Calculated properties

Formula; Theory; Remark; Distance to the nearest Au atom (at the step's foot) [Å]; Bader charge (at the step's foot) [e]; Magnitude of its Hirshfeld spin moment (at the step's foot) [μB]
single Ir adatom at a square-microfacet (A-type) step on the Au(111) surface; r2SCAN+rVV10; the adatom is metastable, as it's lower once it enters or rearranges the surface; 2.60; 0.02; 0.94